When La2Ni15Cu2 [R-3m] is calculated with r²SCAN + SOC, the magnetic anisotropy constant is 0.93 MJ/m³, the magnetic anisotropy energy is 0.094 meV per magnetic atom, the magnetic anisotropy field is 7.3 T, the magnetic hardness parameter is 3.38, the bound on the energy product is 20 kJ/m³ and the spin magnetisation is 0.32 T.